RhSrGe3 [I4mm, #107] | rev-vdW-DF2 (remark: doubtful: it includes the strain energy of another functional's geometry) | formation energy -0.50 eV per atom
CuNiLaSi [P-6m2, #187] | SCAN (remark: doubtful: it includes the strain energy of another functional's geometry) | formation energy -0.54 eV per atom
Nb2TaCN2 [Cm, #8] | HSE06 hybrid DFT (remark: doubtful: it includes the strain energy of another functional's geometry) | formation energy -0.96 eV per atom
Hg2Be2STe3 [Pmm2, #25] | vdW-DF2 | formation energy -0.17 eV per atom
Al4Y3Ge2 [P-62m, #189] | SevenNet-l3i5 (machine-learned potential) | formation energy -0.66 eV per atom
Ir2B [P63/mmc, #194] | r2SCAN meta-GGA | formation energy -0.15 eV per atom
CuRh2Sc [P4/mmm, #123] | DFT-LDA | formation energy -0.53 eV per atom
Bi2ZrHf3P2 [P3m1, #156] | r2SCAN meta-GGA | formation energy -0.97 eV per atom
Ga6NP2As3 [P3m1, #156] | DFT (PBEsol) | formation energy -0.23 eV per atom
InAuNi [F-43m, #216] | TM | formation energy 0.01 eV per atom
Ga2Au3 [P-3m1, #164] | r2SCAN meta-GGA | formation energy -0.16 eV per atom
Zn6PtCu3Mg2 [Imm2, #44] | r2SCAN+SOC | formation energy -0.22 eV per atom
SnCdTl2Te4 [I-42m, #121] | SOGGA11 | formation energy -0.33 eV per atom
PdTaSi [P-62m, #189] | r2SCAN meta-GGA | formation energy -0.55 eV per atom
ordered HfSi0.75Ge0.25 [Pmm2, #25] | DFT-LDA (remark: doubtful: it includes the strain energy of another functional's geometry) | formation energy -0.46 eV per atom
Al2CuSc [P4/mmm, #123] | r2SCAN meta-GGA | formation energy -0.38 eV per atom
Hg2Cd2SeSTe2 [Pm, #6] | HSE06 hybrid DFT | formation energy -0.44 eV per atom
Ta2YLaO8 [C2, #5] | HSE06 hybrid DFT | formation energy -3.37 eV per atom
RbKCs2Se2 [P-4m2, #115] | DFT (PBEsol) | formation energy -1.07 eV per atom
ordered Mg1.5Zn0.5In [P4/mmm, #123] | HSE06 hybrid DFT | formation energy -0.09 eV per atom
TaV4 [R-3m, #166] | PET-MAD-S 1.6 (machine-learned potential) | formation energy 0.02 eV per atom
Sc3LuC2F4 [Cm, #8] | r2SCAN+SOC (remark: doubtful: it includes the strain energy of another functional's geometry) | formation energy -2.69 eV per atom
TiCs2Se3 [Cmcm, #63] | MACE-MPA-0+D3(BJ) (machine-learned potential) | formation energy -1.30 eV per atom
Co2FePb [Fm-3m] | HSE06 hybrid DFT | formation energy 0.11 eV per atom
Mg2AlBiO6 [R3] | DFT-LDA (remark: doubtful: it includes the strain energy of another functional's geometry) | formation energy -2.54 eV per atom
ordered Sn0.3Ge0.6Si0.1 [R3m, #160] | r2SCAN+rVV10 | formation energy 0.07 eV per atom
Ti2WTa2 [I4mm, #107] | r2SCAN+SOC | formation energy 0.07 eV per atom
GaAlLi2S3Se [P1, #1] | rVV10 | formation energy -1.22 eV per atom
Zr2TiNbGe2 [P-4m2] | LAK (remark: doubtful: it includes the strain energy of another functional's geometry) | formation energy -0.74 eV per atom
MoHf2N [Immm, #71] | N12 | formation energy -0.65 eV per atom
Rb4HClBr2 [P2/m, #10] | SevenNet-0 (machine-learned potential) | formation energy -1.47 eV per atom
TiHf2Ag [P4/mmm, #123] | r2SCAN meta-GGA | formation energy -0.02 eV per atom